Relaxed structures from a DFT study of a Si dangling bond (backed by two Si and one O) near the interface of SiO2 on Si(001) under 1.5% biaxial compression

They can include metastable forms and reference structures, such as a clean host or a free molecule. Learned potentials proposed many of the starting structures, and made any amorphous part.

A reaction's end (H7O69Si133, net moment 1 μB), relaxed in r2SCAN:
209
Lattice="10.7253 0 0 0 10.7253 0 0.5164 0.1638 30.357" pbc="T T T"
O 2.803 8.036 0.172
O 8.256 2.643 0.275
Si 1.129 0.942 0.441
Si 4.287 4.004 0.631
Si 1.635 6.972 0.624
Si 3.885 9.179 0.651
Si 7.172 1.512 0.785
Si 7.362 7.284 0.777
Si 9.061 8.987 0.804
H 10.461 0.729 0.947
Si 9.357 3.719 0.85
Si 2.781 5.323 1.892
Si 2.712 0.058 1.956
Si 8.218 5.44 1.994
Si 0.116 8.066 2.032
Si 5.513 8.101 1.996
Si 5.588 2.71 2.051
Si 8.199 10.689 2.167
Si 0.06 2.692 2.355
Si 4.127 1.375 3.334
Si 4.169 6.664 3.308
Si 6.879 4.094 3.417
Si 9.566 6.691 3.443
Si 1.446 9.426 3.402
Si 1.504 4.098 3.452
Si 6.746 9.433 3.482
Si 9.497 1.269 3.602
Si 2.826 8.037 4.703
Si 5.42 0.06 4.81
Si 2.833 2.708 4.776
Si 8.158 2.719 4.832
Si 5.487 5.385 4.776
Si 8.16 8.054 4.772
Si 0.158 5.395 4.854
Si 0.156 10.684 4.893
Si 4.115 9.383 6.147
Si 1.491 1.363 6.179
Si 6.794 1.383 6.184
Si 4.166 4.042 6.166
Si 9.534 4.026 6.193
Si 6.831 6.72 6.164
Si 1.509 6.751 6.174
Si 9.492 9.36 6.203
Si 2.827 5.386 7.544
Si 8.175 5.369 7.538
Si 5.48 8.066 7.53
Si 2.801 10.726 7.546
Si 8.155 10.746 7.538
Si 0.139 2.679 7.563
Si 5.485 2.717 7.567
Si 0.135 8.046 7.557
Si 9.503 1.345 8.938
Si 4.139 1.358 8.903
Si 1.489 4.026 8.913
Si 6.847 4.039 8.937
Si 4.162 6.723 8.937
Si 9.53 6.689 8.913
Si 1.455 9.398 8.932
Si 6.811 9.412 8.915
Si 8.165 8.037 10.243
Si 2.827 2.694 10.298
Si 8.17 2.692 10.326
Si 10.867 5.342 10.283
Si 5.512 5.378 10.307
Si 2.802 8.064 10.306
Si 10.846 10.726 10.312
Si 5.468 10.769 10.281
Si 9.474 9.358 11.636
Si 1.491 1.345 11.663
Si 6.774 1.377 11.692
Si 4.182 4.027 11.684
Si 9.542 4.026 11.69
Si 1.485 6.665 11.661
Si 6.865 6.716 11.672
Si 4.135 9.444 11.664
Si 10.896 2.672 13.034
Si 10.789 7.959 12.974
Si 5.505 8.099 12.973
Si 8.083 10.675 12.975
Si 5.478 2.729 13.146
Si 2.869 5.368 13.06
Si 8.202 5.37 13.067
Si 2.811 10.764 13.091
Si 9.446 1.292 14.248
Si 1.415 9.287 14.273
Si 1.551 3.989 14.417
Si 4.234 6.785 14.382
Si 6.783 9.375 14.443
Si 6.869 4.099 14.505
Si 9.518 6.689 14.492
Si 4.137 1.375 14.55
Si 10.734 10.581 15.556
Si 8.237 2.635 15.721
Si 2.782 8.064 15.688
Si 10.934 5.32 15.77
Si 5.708 5.675 15.839
Si 8.149 8.062 15.832
Si 5.482 10.722 15.874
Si 3.014 2.907 15.954
O 1.091 0.875 16.252
Si 9.951 3.601 16.969
Si 7.139 1.125 17.126
Si 4.185 4.543 17.063
Si 1.78 6.475 17.063
Si 3.915 9.485 17.121
Si 9.291 9.605 17.103
Si 0.809 1.967 17.418
O 2.326 2.558 17.466
Si 6.824 7.022 17.475
O 2.993 5.53 17.613
O 8.225 10.734 17.639
H 2.995 10.423 17.821
H 9.569 3.96 18.343
O 4.947 3.956 18.372
O 1.121 7.131 18.394
O 6.631 1.923 18.454
O 9.852 8.86 18.451
Si 5.289 8.396 18.627
O 10.96 1.148 18.693
Si 6.224 3.334 19.122
O 7.485 4.355 19.14
O 9.467 6.291 19.144
Si 10.497 7.546 19.155
Si 7.891 5.92 19.353
O 5.901 9.681 19.477
O 4.722 7.369 19.791
Si 10.706 1.22 20.286
O 5.776 3.077 20.634
O 9.136 1.208 20.723
O 10.907 7.956 20.66
O 0.639 2.596 20.769
O 4.497 0.787 20.949
O 7.634 6.24 20.941
Si 5.525 10.271 20.945
O 0.661 10.61 20.909
O 3.194 2.985 21.24
Si 4.506 7.538 21.397
Si 4.625 2.318 21.465
O 1.503 4.92 21.579
Si 10.722 9.282 21.558
O 6.86 10.835 21.63
Si 1.695 3.311 21.741
O 2.976 7.172 21.745
O 9.126 9.526 21.736
Si 8.432 0.259 21.845
O 4.839 9.074 21.79
O 5.469 6.58 22.269
Si 6.976 6.015 22.413
Si 2.229 5.986 22.544
O 6.939 4.455 22.865
O 5.114 2.465 23.005
O 0.674 9.075 22.989
O 1.374 2.757 23.223
O 8.662 0.854 23.324
O 3.346 5.168 23.385
O 1.156 6.568 23.586
O 7.748 6.841 23.58
Si 6.127 3.429 23.83
H 1.835 3.103 23.994
Si 0.659 7.984 24.166
O 7.12 2.488 24.681
Si 7.973 1.12 24.757
O 9.914 7.761 24.756
O 5.279 4.309 24.892
Si 3.838 5.026 24.909
Si 8.482 7.09 25.006
O 7.028 10.585 25.178
O 1.665 8.52 25.279
O 2.71 4.075 25.582
O 3.949 6.455 25.632
O 9.161 1.323 25.828
O 8.626 5.67 25.792
O 7.706 8.137 25.969
O 5.228 8.744 26.089
Si 6.715 9.386 26.228
O 0.697 2.646 26.401
H 2.728 10.525 26.409
Si 2.047 9.252 26.66
Si 4.377 7.53 26.764
Si 9.973 2.148 26.943
Si 1.981 3.485 26.892
O 9.152 3.498 27.322
Si 8.808 5.084 27.294
O 3.059 8.21 27.411
O 0.66 9.513 27.463
O 2.998 2.495 27.655
O 6.858 10.013 27.725
O 5.128 4.062 27.754
O 1.612 4.719 27.866
O 5.236 6.735 27.888
O 10.003 5.925 28.024
O 5.289 1.397 28.105
O 7.439 5.294 28.114
O 10.227 1.129 28.18
Si 4.422 2.729 28.367
Si 5.867 5.348 28.43
Si 10.947 10.476 28.684
Si 6.093 0.19 28.83
Si 0.574 5.439 28.872
O 1.603 10.819 29.474
O 1.35 6.635 29.632
O 9.914 9.674 29.635
H 7.569 7.197 29.708
O 5.062 9.984 29.657
O 7.164 0.874 29.822
O 10.784 4.357 29.948
O 4.206 3.023 29.953
O 5.636 5.235 30.038
H 1.839 2.463 30.26

A reaction's end (H7O69Si133, net moment 1 μB), relaxed in HSE06:
209
Lattice="10.7253 0 0 0 10.7253 0 0.5164 0.1638 30.357" pbc="T T T"
O 2.773 8.037 0.161
O 8.163 2.647 0.271
Si 1.625 6.958 0.626
Si 3.901 9.133 0.643
Si 4.375 4.011 0.66
Si 1.411 1.269 0.794
Si 7.123 1.498 0.806
Si 9.276 3.73 0.794
Si 7.39 7.263 0.803
Si 9.063 8.989 0.823
Si 2.817 5.319 1.886
Si 8.22 5.424 2.022
Si 0.126 8.061 2.039
Si 5.526 8.066 1.98
Si 0.074 2.596 2.136
Si 5.605 2.703 2.117
Si 2.832 10.684 2.05
Si 8.185 10.679 2.167
Si 4.18 6.65 3.316
Si 4.176 1.343 3.398
Si 1.49 4.017 3.353
Si 9.586 6.673 3.445
Si 1.465 9.385 3.434
Si 9.52 1.276 3.539
Si 6.897 4.091 3.458
Si 6.746 9.406 3.473
Si 2.838 7.999 4.723
Si 5.462 0.027 4.845
Si 2.818 2.684 4.752
Si 8.192 2.693 4.821
Si 0.186 5.331 4.8
Si 5.489 5.377 4.789
Si 8.166 8.031 4.758
Si 0.16 10.689 4.862
Si 4.157 4.019 6.147
Si 1.493 1.347 6.169
Si 6.834 1.363 6.185
Si 9.555 4.005 6.178
Si 1.519 6.689 6.152
Si 6.839 6.709 6.165
Si 4.125 9.358 6.152
Si 9.5 9.352 6.173
Si 5.493 2.697 7.538
Si 8.189 5.349 7.517
Si 2.836 5.356 7.542
Si 0.143 8.016 7.511
Si 5.49 8.05 7.532
Si 2.806 10.709 7.531
Si 8.178 10.725 7.536
Si 0.149 2.663 7.556
Si 4.148 1.344 8.88
Si 9.515 1.33 8.93
Si 1.495 4.007 8.908
Si 6.851 4.023 8.91
Si 4.167 6.705 8.925
Si 9.537 6.678 8.886
Si 1.457 9.37 8.899
Si 6.819 9.4 8.906
Si 8.173 8.022 10.222
Si 2.838 2.676 10.278
Si 8.171 2.678 10.303
Si 10.872 5.336 10.262
Si 5.521 5.362 10.284
Si 2.802 8.049 10.284
Si 10.857 10.703 10.287
Si 5.474 10.76 10.263
Si 1.498 1.326 11.634
Si 1.484 6.659 11.644
Si 6.867 6.706 11.646
Si 9.479 9.346 11.611
Si 4.133 9.436 11.637
Si 6.776 1.37 11.674
Si 4.186 4.017 11.657
Si 9.539 4.02 11.66
Si 5.505 8.091 12.941
Si 8.09 10.665 12.947
Si 10.897 2.662 12.992
Si 2.873 5.359 13.03
Si 8.201 5.363 13.039
Si 10.788 7.957 12.956
Si 5.477 2.725 13.121
Si 2.814 10.754 13.067
Si 9.453 1.289 14.213
Si 4.232 6.781 14.349
Si 1.41 9.291 14.254
Si 1.546 3.981 14.375
Si 6.78 9.369 14.409
Si 4.133 1.373 14.519
Si 6.863 4.1 14.476
Si 9.506 6.688 14.465
Si 10.724 10.582 15.538
Si 8.237 2.633 15.674
Si 10.934 5.318 15.721
Si 2.781 8.06 15.654
Si 5.7 5.676 15.81
Si 8.126 8.05 15.81
Si 5.487 10.726 15.832
Si 2.998 2.903 15.918
O 1.058 0.856 16.285
Si 9.941 3.61 16.921
Si 4.17 4.541 17.021
Si 1.77 6.473 17.025
Si 7.138 1.134 17.088
Si 3.915 9.497 17.068
Si 9.269 9.597 17.066
Si 0.795 1.985 17.416
O 2.313 2.568 17.428
Si 6.797 7.024 17.459
O 2.979 5.525 17.569
O 8.216 10.737 17.597
H 2.995 10.438 17.757
O 4.941 3.96 18.325
H 9.529 4.003 18.275
O 1.095 7.123 18.348
O 6.632 1.944 18.407
O 9.845 8.862 18.409
Si 5.25 8.411 18.599
O 10.965 1.235 18.734
Si 6.208 3.341 19.089
O 7.464 4.367 19.132
O 9.45 6.313 19.134
Si 10.489 7.559 19.126
Si 7.877 5.93 19.332
O 5.85 9.683 19.467
O 4.627 7.396 19.738
Si 10.7 1.241 20.323
O 5.737 3.076 20.592
O 10.923 7.984 20.619
O 9.127 1.177 20.74
O 0.599 2.603 20.879
O 7.617 6.264 20.913
Si 5.502 10.252 20.948
O 0.677 10.626 20.904
O 4.505 0.791 20.985
O 3.166 2.996 21.262
Si 4.439 7.53 21.347
Si 4.607 2.334 21.463
Si 10.769 9.287 21.555
O 6.869 10.742 21.625
O 2.931 7.127 21.736
Si 1.683 3.292 21.837
O 1.435 4.901 21.768
O 4.78 9.056 21.765
O 9.179 9.513 21.779
Si 8.434 0.218 21.856
O 5.414 6.554 22.173
Si 6.926 6.038 22.365
Si 2.236 5.991 22.643
O 6.924 4.487 22.838
O 5.117 2.503 22.991
O 0.773 9.068 22.962
O 8.635 0.831 23.329
O 1.443 2.664 23.302
O 3.375 5.161 23.432
O 7.617 6.905 23.547
Si 6.132 3.461 23.815
O 1.299 6.65 23.769
H 1.901 3.019 24.068
Si 0.647 8.057 24.204
O 7.138 2.525 24.645
O 9.845 7.774 24.555
Si 7.964 1.148 24.755
O 5.308 4.322 24.908
Si 8.428 7.148 24.925
Si 3.859 5.015 24.954
O 6.994 10.648 25.213
O 1.378 8.706 25.461
O 2.759 4.037 25.634
O 8.583 5.738 25.715
O 3.943 6.45 25.667
O 9.161 1.366 25.811
O 7.74 8.215 25.928
O 5.249 8.729 26.082
Si 6.711 9.419 26.23
H 2.866 10.56 26.299
O 0.719 2.618 26.443
Si 2.085 9.397 26.728
Si 4.376 7.544 26.773
Si 9.947 2.211 26.927
Si 1.969 3.506 26.933
O 9.163 3.597 27.219
Si 8.791 5.173 27.215
O 3.063 8.263 27.378
O 6.834 10.012 27.739
O 2.964 2.575 27.798
O 5.137 4.075 27.768
O 1.514 4.777 27.807
O 0.959 9.863 27.783
O 9.974 6.05 27.923
O 5.198 6.747 27.922
O 5.253 1.382 28.06
O 7.429 5.354 28.052
O 10.093 1.239 28.216
Si 4.453 2.74 28.393
Si 5.874 5.369 28.431
Si 6.048 0.191 28.827
Si 11.21 5.499 28.821
Si 10.883 10.716 28.886
O 5.01 9.983 29.641
O 1.3 6.618 29.654
H 7.628 7.168 29.731
O 9.871 9.716 29.654
O 10.546 4.428 29.82
O 7.077 0.879 29.851
O 1.193 0.561 29.983
O 4.393 2.977 29.993
O 5.701 5.239 30.043
H 2.142 3.71 30.243
H 2.323 4.435 30.199

A reaction's end (H7O69Si133, net moment 1 μB), relaxed in HSE06:
209
Lattice="10.7253 0 0 0 10.7253 0 0.5164 0.1638 30.357" pbc="T T T"
O 2.765 8.093 0.136
O 8.195 2.664 0.273
Si 4.41 4.004 0.598
H 1.696 4.264 0.584
Si 1.605 7.02 0.569
Si 3.892 9.185 0.624
Si 1.285 1.282 0.726
Si 7.146 1.518 0.799
Si 9.296 3.748 0.833
Si 7.343 7.244 0.807
Si 9.005 8.955 0.787
Si 2.547 5.084 1.562
Si 2.802 0.035 1.991
Si 8.207 5.433 2.032
Si 0.102 8.086 2.01
Si 5.484 8.068 1.964
Si 5.613 2.722 2.104
Si 8.171 10.664 2.146
Si 0.052 2.595 2.197
Si 4.171 6.673 3.334
Si 4.168 1.365 3.374
Si 1.472 4.019 3.394
Si 9.583 6.692 3.433
Si 1.448 9.431 3.385
Si 9.488 1.251 3.544
Si 6.891 4.098 3.46
Si 6.725 9.401 3.459
Si 2.805 8.029 4.692
Si 8.157 8.04 4.748
Si 5.446 0.036 4.822
Si 2.826 2.696 4.759
Si 8.178 2.691 4.82
Si 0.173 5.358 4.806
Si 5.477 5.383 4.786
Si 0.15 10.691 4.861
Si 1.504 6.719 6.146
Si 4.111 9.372 6.135
Si 1.485 1.356 6.162
Si 6.816 1.367 6.179
Si 4.153 4.032 6.155
Si 9.545 4.012 6.171
Si 6.834 6.719 6.159
Si 9.489 9.357 6.171
Si 0.141 2.673 7.549
Si 5.486 2.704 7.539
Si 2.824 5.377 7.532
Si 8.18 5.355 7.513
Si 0.129 8.028 7.516
Si 5.476 8.06 7.517
Si 2.796 10.719 7.526
Si 8.166 10.733 7.529
Si 9.506 1.339 8.922
Si 4.138 1.351 8.878
Si 1.486 4.021 8.899
Si 6.845 4.029 8.909
Si 4.158 6.717 8.919
Si 9.527 6.683 8.886
Si 1.448 9.381 8.898
Si 6.808 9.407 8.898
Si 8.161 8.029 10.217
Si 2.828 2.688 10.271
Si 8.165 2.685 10.301
Si 10.863 5.343 10.261
Si 5.512 5.37 10.278
Si 2.795 8.059 10.281
Si 10.847 10.714 10.283
Si 5.466 10.767 10.259
Si 1.489 1.337 11.629
Si 1.478 6.666 11.641
Si 6.859 6.712 11.643
Si 4.126 9.442 11.634
Si 9.471 9.353 11.606
Si 6.77 1.375 11.67
Si 4.179 4.025 11.653
Si 9.533 4.025 11.659
Si 5.497 8.097 12.939
Si 8.084 10.67 12.946
Si 10.89 2.668 12.992
Si 2.867 5.366 13.027
Si 8.194 5.369 13.036
Si 10.781 7.964 12.952
Si 5.471 2.73 13.116
Si 2.806 10.762 13.062
Si 9.447 1.292 14.215
Si 4.226 6.786 14.348
Si 1.404 9.298 14.251
Si 1.54 3.987 14.372
Si 6.776 9.372 14.407
Si 4.128 1.378 14.515
Si 6.858 4.103 14.472
Si 9.501 6.692 14.462
Si 10.719 10.585 15.541
Si 8.23 2.636 15.675
Si 10.928 5.321 15.719
Si 2.775 8.066 15.652
Si 5.696 5.679 15.806
Si 8.122 8.053 15.809
Si 5.482 10.729 15.829
Si 2.994 2.909 15.912
O 1.054 0.856 16.291
Si 9.938 3.611 16.921
Si 4.165 4.546 17.016
Si 1.763 6.478 17.023
Si 7.132 1.136 17.089
Si 3.915 9.498 17.067
Si 9.264 9.598 17.068
Si 0.795 1.987 17.419
O 2.312 2.573 17.422
Si 6.798 7.019 17.457
O 2.974 5.53 17.564
O 8.213 10.741 17.596
H 2.998 10.437 17.764
O 4.935 3.962 18.32
H 9.527 4.007 18.274
O 1.09 7.126 18.347
O 6.619 1.94 18.408
O 9.839 8.864 18.413
Si 5.252 8.405 18.593
O 10.981 1.243 18.747
Si 6.197 3.339 19.089
O 7.457 4.36 19.129
O 9.448 6.313 19.137
Si 10.486 7.561 19.13
Si 7.876 5.922 19.335
O 5.858 9.673 19.463
O 4.627 7.389 19.731
Si 10.706 1.237 20.333
O 5.717 3.078 20.59
O 10.926 7.983 20.623
O 9.129 1.163 20.73
O 0.592 2.596 20.91
O 7.62 6.24 20.919
Si 5.508 10.242 20.944
O 0.682 10.621 20.915
O 4.509 0.779 20.974
O 3.158 2.975 21.294
Si 4.442 7.519 21.34
Si 4.605 2.317 21.468
Si 10.776 9.282 21.567
O 6.874 10.73 21.625
O 2.933 7.118 21.728
O 1.432 4.897 21.789
O 4.786 9.045 21.76
O 9.186 9.505 21.79
Si 8.438 0.21 21.854
Si 1.677 3.286 21.867
O 5.414 6.538 22.163
Si 6.92 6.012 22.367
Si 2.247 5.988 22.65
O 6.914 4.462 22.843
O 5.136 2.46 22.992
O 0.783 9.061 22.974
O 8.648 0.839 23.319
O 1.434 2.673 23.337
O 3.393 5.151 23.421
O 7.607 6.871 23.555
Si 6.136 3.427 23.823
O 1.343 6.658 23.796
H 1.867 3.058 24.102
Si 0.651 8.05 24.218
O 9.845 7.736 24.523
O 7.151 2.505 24.661
Si 8.001 1.14 24.758
O 5.291 4.275 24.911
Si 3.866 5.016 24.947
Si 8.439 7.106 24.92
O 7.058 10.625 25.226
O 1.325 8.71 25.503
O 2.722 4.102 25.643
O 3.997 6.461 25.633
O 8.616 5.691 25.7
O 9.22 1.359 25.791
O 7.759 8.168 25.934
O 5.278 8.748 26.079
Si 6.758 9.396 26.238
H 2.833 10.555 26.316
O 0.75 2.624 26.512
Si 4.41 7.55 26.751
Si 2.078 9.38 26.759
Si 9.974 2.179 26.948
Si 2.027 3.493 26.965
O 9.155 3.545 27.241
Si 8.837 5.133 27.203
O 3.086 8.245 27.356
O 3.094 2.529 27.691
O 5.23 4.084 27.717
O 6.895 9.97 27.753
O 10.07 5.964 27.867
O 5.243 6.754 27.894
O 1 9.829 27.874
O 5.373 1.376 27.988
O 1.648 4.702 27.959
O 7.496 5.384 28.056
O 10.1 1.182 28.22
Si 4.564 2.73 28.317
Si 5.933 5.383 28.404
Si 6.112 0.187 28.809
Si 0.549 5.488 28.844
Si 10.8 10.622 28.925
O 1.281 6.721 29.585
O 9.726 9.591 29.568
O 5.039 10.02 29.629
H 7.598 7.152 29.733
O 7.123 0.89 29.84
O 4.499 2.961 29.915
O 10.621 4.463 29.895
O 5.737 5.254 30.015
H 2.385 2.369 30.113
O 0.924 0.374 30.209
